Calculated properties

Compound, Space group, Case, Method, Remark, Result
InSnCu₂, #164, P-3m1 order with 75% unlike pairs, r2SCAN, -, N(E) within ~0.4 eV of EF 0.325 states/eV per atom; energy relative to the P-3m1 ordering with 50% unlike pairs -2.461 meV/atom
Sc₃YN₂, #194, -, SCAN+rVV10, -, N(E) within ~0.4 eV of EF 0.721 states/eV per atom
Y₃P₂Bi, #164, at 4 GPa, LDA, -, N(E) within ~0.4 eV of EF 0.257 states/eV per atom
ordered In₂.₅Ga₀.₅Te₄, #82, "+3% uniaxial strain along [001], other dimensions held", r2SCAN, -, "N(E) within ~0.4 eV of EF 0.309 states/eV per atom; elastic strain energy 3.635 meV/atom; uniaxial stress (+ tensile, − compressive) 1.107 GPa"
ordered W₁.₅Mo₀.₅CuAl₅, #123, -, r2SCAN, "doubtful: the average over energy may be far from the value at the Fermi level itself, and can even change the other way", N(E) within ~0.4 eV of EF 0.124 states/eV per atom
TiNiAl₆, #12, C2/m order with 83% unlike pairs, r2SCAN, -, N(E) within ~0.4 eV of EF 0.408 states/eV per atom; energy relative to the C2/m ordering with 50% unlike pairs 5.534 meV/atom
TaTi₅Fe₄Cu₂, #139, -, r2SCAN, "doubtful: the average over energy may be far from the value at the Fermi level itself, and can even change the other way", N(E) within ~0.4 eV of EF 0.743 states/eV per atom
Ta₄VW, #47, -, LDA, -, N(E) within ~0.4 eV of EF 1.250 states/eV per atom